Crystal & Symmetry & Method & Remark & Result \\
\hline
Cs$_{2}$SrPbCl$_{6}$ & Fm$\bar{3}$m, No. 225 & TASK & - & hole mass (harmonic mean over directions) 0.975 m_e \\
Ag$_{3}$TaSe$_{4}$ & P$\bar{4}$3m, No. 215 & optB88-vdW & - & hole mass (harmonic mean over directions) 0.679 m_e \\
Cs$_{2}$BaMgI$_{2}$Br$_{4}$ & I4/mmm, No. 139 & r2SCAN meta-GGA & - & hole mass (harmonic mean over directions) 1.449 m_e \\
B$_{7}$N$_{4}$P$_{3}$ & I$\bar{4}$m2, No. 119 & TASK & doubtful & hole mass (harmonic mean over directions) 0.311 m_e \\
BaHN & Pnma, No. 62 & r2SCAN meta-GGA & doubtful & hole mass (harmonic mean over directions) 0.822 m_e \\
NSe2O & P-1 & TASK & doubtful & hole mass (harmonic mean over directions) 2.642 m_e \\
Li$_{2}$BaHfO$_{4}$ & I$\bar{4}$2m, No. 121 & MGGAC & - & hole mass (harmonic mean over directions) 1.513 m_e \\
Ba$_{2}$InAsO$_{6}$ & Fm$\bar{3}$m, No. 225 & LAK & doubtful & hole mass (harmonic mean over directions) 1.258 m_e \\
BaAgPO$_{4}$ & I$\bar{4}$, No. 82 & r2SCAN+D3(BJ) & - & hole mass (harmonic mean over directions) 6.058 m_e \\
Sr4H5F3 & P-43m & LDA (VWN) & - & hole mass (harmonic mean over directions) 0.996 m_e \\
RbCdIrI3BrCl2 & P1 & DFT (PBEsol) & - & hole mass (harmonic mean over directions) 1.772 m_e; shear modulus (Hill average) 4.02 GPa; Young's modulus (Hill average) 10.99 GPa; highest zone-centre vibration of the computed cell 318.1 cm⁻¹; energy of mixing from RbCdIrBr4Cl2 and RbCdIrI4Cl2 in the C2 structure 0.054 meV/atom; Poisson's ratio (Hill average) 0.368 \\
BeCu$_{2}$I$_{4}$ & I$\bar{4}$2m, No. 121 & DFT (PBEsol) & - & hole mass (harmonic mean over directions) 0.584 m_e; shear modulus (Hill average) 14.74 GPa; Young's modulus (Hill average) 37.55 GPa; elastic constant C11 39.81 GPa; elastic constant C12 17.30 GPa \\
SrAlGaB$_{2}$O$_{7}$ & R3, No. 146 & EV93 & doubtful & hole mass (harmonic mean over directions) 7.093 m_e \\
CsPbIrH$_{6}$ & P3m1, No. 156 & r2SCAN meta-GGA & - & hole mass (harmonic mean over directions) 2.607 m_e \\
BiSbAlS$_{4}$I & Cm, No. 8 & DFT-LDA & - & hole mass (harmonic mean over directions) 0.754 m_e \\
MgAs$_{4}$O$_{8}$ & P$\bar{1}$, No. 2 & DFT (PBEsol) & doubtful & hole mass (harmonic mean over directions) 1.580 m_e \\